Hf(NEtMe)4 adsorbed on Ru(0001), with a full layer of H in fcc hollows, coverage 0.63 per nm², intact / rev-vdW-DF2 (remark: not checked against measurements; at best metastable, as a reacted form is lower in r2SCAN+rVV10) / adsorption energy (negative if bound): -1.00 eV
missing oxygen atom in the amorphous InGaZnO4 network, N = 168 atoms, sample 6 / r²SCAN + transition-state theory (remark: a learned potential made the glass; not checked against measurements) / log10 of the defect's diffusivity in cm²/s (charge +2, at 100 °C): -18.6 / log10 of the defect's diffusivity in cm²/s (charge +2, at 200 °C): -14.9 / log10 of the defect's diffusivity in cm²/s (charge +2, at 300 °C): -12.6 / log10 of the defect's diffusivity in cm²/s (charge +2, at 400 °C): -11.1
the Σ17 (410)[001] symmetric tilt grain boundary in CsCl-type NiAl / PBEsol + Landauer transport (remark: the same calculation in r2SCAN missed its lab check on pure metals' clean boundaries) / specific resistance: 0.587 fΩ m² / mean electron reflection probability: 37.0 % / Landauer conductance per area: 0.6296 ×10¹⁵ S/m²
monoclinic HfO2, hafnium-site molybdenum (Mo_Hf), charge -1, spin 3/2, about C1 symmetry, nucleus: Mo with 6 O at 2.02 to 2.24 Å, part of the defect and with the most spin / HSE06 (remark: not checked against measurements) / quadrupole coupling eQVzz/h of ⁹⁵Mo: -0.86 MHz / field-gradient asymmetry η: 0.34
RuCp2 adsorbed on GaN(0001), with OH on three in four of the top Ga atoms and H2O on the rest, adsorbed as the whole molecule, 0.95 per square nanometre / r²SCAN+rVV10 (remark: the slab has an unscreened polarization field; the surface is metastable, as it has a lower form) / net Bader charge on the adsorbate: 0.01 e / vacuum level shift on adsorption: -0.13 eV
amorphous SiO2 with 4.1 OH/nm², reaction O-H* + O-AlMeCl* → (O)2AlCl* + CH4 (later ligand exchange; following O-H* + AlMe2Cl → O-AlMeCl* + CH4; the grafted Al is bonded to one O and one OH of the surface), 1.45 nm² simulation cell / transition-state theory on r²SCAN+rVV10 (remark: this method missed its lab check on barriers; one patch of a glass that a learned potential made) / log10 of the rate constant of crossing the barrier in s⁻¹ (100 °C): -3.6 / log10 of the rate constant of crossing the barrier in s⁻¹ (200 °C): -0.1 / log10 of the rate constant of crossing the barrier in s⁻¹ (300 °C): 2.2 / log10 of the rate constant of crossing the barrier in s⁻¹ (400 °C): 3.8
NiSi2 thermal ALD with sequential Ni(Cp)2 and SiH3N(CH3)2 pulses on Si-terminated NiSi2(111), doses: 10 Pa for 2 s then 100 Pa for 10 s, with 5 s purges / a mean-field microkinetic model on r²SCAN+rVV10//rev-vdW-DF2 (worse than guessing on published processes) (remark: this model missed its lab check; growth from the precursor alone may be false; the model has no sink for the precursor's carbon, so any that stays limits growth; self-limited growth, with solid SiC favoured) / net Ni growth per cycle (200 °C): 6.8 atoms/nm² / net Si growth per cycle (200 °C): 14 atoms/nm²
Rh-Al compound RhAl (Pm-3m), random distribution of aluminum vacancies, defect-to-lattice-site ratio 2.8:100, corresponding to 6% of the aluminum positions / PBEsol / density of states at the Fermi level: 0.15 states/(eV atom)
gaseous singlet Co(Si(OSiH3)3)(CH3)Cp(CO) / ωB97X-D3(BJ) (remark: a species has a lower, rearranged form; a species is a high-lying singlet, not what would really form) / dipole moment: 2.98 D
clean Si0.75Ge0.25(001)-(2×1), coherently strained to the Si lattice constant (−1.0%), reaction SiH3CH3(g) → SiH2CH3* + H* (dissociative adsorption; SiH2CH3 goes to the Ge atom and H to the Si atom) at the two atoms of one dimer (bare Si and bare Ge), 2.36 nm² simulation cell / r²SCAN+rVV10 (remark: one random arrangement of the alloy) / zero-point correction to the activation barrier (from the adsorbed state): -0.02 eV / zero-point correction to the transition-state energy (relative to the separated reactants): 0.00 eV / zero-point correction to the adsorption energy before reaction: 0.02 eV / zero-point correction to the reaction energy (from the separated reactants to the product): 0.04 eV
the gas-phase dissociation Al(EtCp)Me2 → AlMe2 + EtCp / r²SCAN-D4//ωB97X-D3(BJ) (remark: not checked against measurements) / bond dissociation energy at 0 K: 3.17 eV
gas-phase dissociative ionization e⁻ + Rh(CO)(PMe3) → Rh(CO)⁺ + PMe3 + 2 e⁻ / PBE0-D3(BJ)//ωB97X-D3(BJ) (remark: not checked against measurements) / thermochemical threshold energy at 0 K: 9.66 eV